| crystal | symmetry | system | method | remark | result |
|---|---|---|---|---|---|
| InGaZnO4 | R3m | W substituting for In, 1 in 4 | r2SCAN | - | a-axis length 3.316 Å; c 25.60 Å; mean dopant-site bond length (CN = 6) 2.124 Å; lattice volume change on a per-atom basis -0.305 % |
| Sr4Po3S | Pm-3m | - | HSE06 | - | transverse elastic wave velocity in the polycrystal 1.950 km s⁻¹; elastic-constant Debye temperature TD 192.7 K |
| Nb₂VO₆ | P4₂/mnm, tetragonal | - | HSE03 | not the ground state | max. atomic spin moment ms 2.154 μB |
| Hf₂ZrMo₃N₆(101̄0) surface | P6̄2m, hexagonal | thickness t = 13.2 Å | PBEsol | - | surface energy γ 2.36 J/m² |
| Nb₂Te | P4/nmm, tetragonal | nanosheet, 2 layers thick | rev-vdW-DF2 | - | vacuum work function 4.00 eV |
| Ca₂VMnO₇ | Cm, monoclinic | neutral interstitial Ca (Caᵢ), 33-atom host supercell, chemical potentials taken from the elemental phases | r2SCAN | - | energy of formation -3.82 eV |
| U2O2Te | I4/mmm | (101) surface, 3.7 Å film | PBEsol+SOC | doubtful | calculated E_gap 0.00 eV |
| TiAlNb₂C₄(010) surface | C2/m, monoclinic | thickness t = 7.7 Å | r²SCAN+SOC | - | vacuum work function 4.20 eV |